Computed values

Q: What does DFT-r2SCAN give for the (112̄0) surface plane of hexagonal CaZnSi (P6₃/mmc, #194) (thickness t = 8.4 Å)?
A: The EA is 3.29 eV.

Q: What does DFT-PBEsol give for the (0001) surface of hexagonal LaBr3 (P63/m) (20.0 Å film)?
A: The EA is 3.41 eV.

Q: What does HLE17 give for a 2D sheet of rhombohedral PbAt₂ (R3̄m, #166) (3-layer stack)?
A: The EA is 4.59 eV.

Q: What does DFT-PBEsol give for the (100) surface plane of orthorhombic LaS₂ (thickness t = 8.0 Å)?
A: The EA is 4.33 eV.

Task: estimate the HSE06+D3(BJ) result for a 2D sheet of monoclinic HfZr₂Se₂Te₄ (Cm, #8) (1 monolayer).
Answer: EA 4.78 eV

Task: estimate the DFT-PBEsol result for the (112̄0) surface plane of trigonal Pb₂CdSeTe₂ (P3m1, #156) (thickness t = 8.7 Å).
Answer: EA 3.98 eV

Q: What does MS-PBEl give for the (11-20) surface of Hf2N2Se (P63/mmc) (5.4 Å film)?
A: The EA is 4.69 eV.

Task: estimate the r2SCAN+D4 result for the (001) surface plane of anticotunnite Mg₂Si (thickness t = 4.0 Å).
Answer: EA 2.95 eV

Task: estimate the r2SCAN+D3(BJ) result for the (010) surface plane of monoclinic Bi₃AsS₃ (P2₁/m, #11) (thickness t = 4.1 Å).
Answer: EA 4.09 eV

Q: What does vdW-DF-cx give for the (100) surface plane of monoclinic CsTaSBr₄ (C2, #5) (thickness t = 5.6 Å)?
A: The EA is 4.53 eV.

Q: What does HISS+SOC give for the (010) surface plane of orthorhombic Pb₄SnS₃Se₂ (Imm2, #44) (thickness t = 11.9 Å)?
A: The EA is 3.50 eV.

Q: What does r2SCAN+D3(BJ) give for the (100) surface plane of monoclinic K₂MgGeS₄ (C2, #5) (thickness t = 3.5 Å)?
A: The EA is 3.19 eV.